Calculated properties

[r²SCAN-L] trigonal TaNbN [P3̄m1, No. 164], W_Nb, 1-in-8 replacement (remark: doubtful: it includes the strain energy of another functional's geometry): substitution energy E_sub = 1.46 eV
[MS-B86bl] InAl3As2Sb2 [P3m1], (11-20) surface, 6.4 Å film: IP = 5.04 eV
[PBEsol] Rb2NiAs2 [Cmcm], neutral Rb vacancy (16-fold site), 30-atom cell, from the pure elements: defect formation enthalpy ΔH_f = 1.01 eV
[HSE06] monoclinic MgCdSSe [Cm, No. 8], (010) slab, t_film = 4.2 Å: computed band gap = 3.66 eV
[r2SCAN] SrMg2SnSi [I4mm], (100) surface, 6.9 Å film: mean density of states in a window of roughly ±0.2 eV centred on E_F = 0.487 states/eV per atom
[r2SCAN] tetragonal Hf₈Al [I4/mmm, No. 139], (101) slab, t_film = 7.8 Å: specific surface energy = 2.15 J/m^2
[r²SCAN+SOC] tetragonal LaIrSbO [P4/nmm, No. 129], Ir_La⁰, 32-atom supercell: mean density of states in a window of roughly ±0.4 eV centred on E_F = 0.265 states/eV per atom
[r2SCAN] hexagonal HfRhSn [P6̄2c, No. 190], V_Rh⁰ (10-fold site), 36-atom supercell: mean radial shift ⟨Δr⟩ of the defect's first neighbours (negative if inward) = -0.009 angstrom, displacement d_max of the most displaced host atom = 0.138 angstrom